| Crystal | Symmetry | System | Functional | Remark | Result |
|---|---|---|---|---|---|
| MgSnSi$_2$O$_6$(001) | C2/c | 5.1 Å film | LDA | - | E$_{vac}$ − E$_{CBM}$ 2.66 eV |
| Sc2RuBi | P4/mmm | - | OFR2 | doubtful: it includes the strain energy of another functional's geometry | formation energy from the elements -0.55 eV atom⁻¹ |
| orthorhombic Cu$_3$AsS$_4$ | - | Ni at the As position, 1 in 4 | PBEsol | - | density of states N(E) averaged over approximately E$_F$ ± 0.4 eV 0.382 states/eV per atom |
| Ga$_4$Al$_3$Sb$_7$ | R3 | neutral Al on the Sb site (next to 1 Al and 3 Ga), 28-atom cell, from the pure elements | GAM | doubtful: it includes the strain energy of another functional's geometry | defect formation enthalpy ΔH$_f$ 2.81 eV |
| lanthanum orthoantimonate(001) | C2/c | 4.1 Å film | optB88-vdW | - | ionization energy 5.49 eV |
| Pd$_2$Au$_2$Ag$_3$(110) | C2/m | 11.0 Å film | SCAN+rVV10 | - | electron work function 4.93 eV |
| In$_5$GaP$_3$Sb$_3$ | P3m1 | Sn at the Sb position (site 1 of 3), 1 in 9 | mBEEF | doubtful: it includes the strain energy of another functional's geometry | substitutional energy 0.80 eV |
| Nb$_4$W$_2$C$_5$ | C2 | - | PBEsol | - | bulk modulus B$_0$ 277 GPa |